First-principles data

PBEsol (partly with r2SCAN force constants) + T-matrix and Boltzmann transport predicts that the point defect Pb_C in β-CSi (charge +3, 3 unpaired electrons, no free-carrier scattering) (remark: the same calculation in r2SCAN missed its lab check on dopants that give free carriers; the defect's scattering is probably a little low; leaves out scattering by the defect's spin or reorientation; from a small supercell, whose images affect the defect strongly) has a lattice thermal conductivity at 300 K (1e17 defects/cm³) of 479 W/(m K), a lattice thermal conductivity at 300 K (1e18 defects/cm³) of 460 W/(m K), a lattice thermal conductivity at 300 K (1e19 defects/cm³) of 354 W/(m K) and a lattice thermal conductivity at 300 K (1e20 defects/cm³) of 139 W/(m K).